Simulation summary

TiNb3Al2C2 (P-3m1, trigonal), -1% biaxial strain in the (0001) plane
functional: optB88-vdW
N(E) within ~0.4 eV of E_F: 0.364 states/eV per atom

InAlPSb (Pmm2), +2% biaxial strain in the (001) plane, other dimensions held
functional: LDA (VWN)
theoretical E_g: 0.0 eV